| formula | space group | system | functional | lattice constant a [Å] | lattice constant c [Å] | density [g/cm³] | mean distance to the nearest neighbour [Å] |
|---|---|---|---|---|---|---|---|
| Li₂BaCrO₄ | I-42m | magnetic configuration: parallel | GGA-PBEsol | 5.373 | 7.046 | 4.362 | 1.955 |
| Sc3Ir2Ag3 | P-62m | - | r²SCAN | 7.299 | 3.183 | 9.530 | 2.755 |